{"formula": "TiMo₆Ga", "sg": "#38", "xc": "DFT (r2SCAN)", "energy of formation [eV per atom]": -0.1}
{"formula": "B6N2P2SbAs", "sg": "P1", "xc": "r2SCAN-L", "remark": "doubtful: it includes the strain energy of another functional's geometry", "energy of formation [eV per atom]": -0.2}